Computed values

1. sapphire (Al2O3), germanium-for-aluminum substitution (Ge_Al), charge state 0, total spin 1/2, approximate point group C3: DD-PBE0 on HSE06 geometries (remark: this charge is never the stable one) summed spin population Σρ(Al) 0.01 electrons, summed spin population Σρ(Ge) 0.39 electrons, summed spin population Σρ(O) 0.59 electrons
2. wurtzite AlN (P63mc), germanium-for-nitrogen substitution (Ge_N), charge state 0, total spin 1/2, approximate point group C1: DD-PBE0 on HSE06 geometries summed spin population Σρ(Al) 0.26 electrons, summed spin population Σρ(Ge) 0.45 electrons, summed spin population Σρ(N) 0.28 electrons